First-principles data

At the DFT-r2SCAN level, Mg-site Ir in orthorhombic Mg1 O2 Zn1 (#26) (alloy with an ordered atomic arrangement) (remark: this charge state isn't settled) shows a QTAIM charge of the Ir atom with the defect in the -1 charge state of 0.33 e.